DFT results

1. coincidence interface of NiAl(110) with Ta-terminated WC-type TaN(0001), surface cell ratio 13:20, misorientation 16.1°, ε1 = 1.5% and ε2 = -0.6% in TaN: r2SCAN+rVV10 (remark: not checked against measurements; an idealized interface) work of cleaving inside the NiAl, leaving its interfacial layer attached 3.59 J/m²
2. the coincidence interface of NiAl(110) with Si-terminated 3C-SiC(111), matched at 10:14 surface cells, rotated by 10.9°, SiC strained by 1.4% and -0.6%: GGA-PBEsol (remark: not checked against measurements; an idealized interface) work of cleaving inside the NiAl, leaving its interfacial layer attached 3.55 J/m²